Calculated properties

compound; space group; system; theory; total spin magnetic moment of the cell [Bohr magnetons]; max. atomic spin moment ms [Bohr magnetons]
rhombohedral dibismuth triselenide; R-3m, #166; vanadium-for-Bi substitution, 1 of 14 replaced; rVV10; 2; 1.966